{"formula": "rhombohedral Li₃FeF₆", "sg": "R-3, #148", "xc": "r²SCAN", "incompressibility [GPa]": 57}
{"formula": "orthorhombic BaCeO₃", "sg": "Pnma, #62", "xc": "r²SCAN", "incompressibility [GPa]": 120}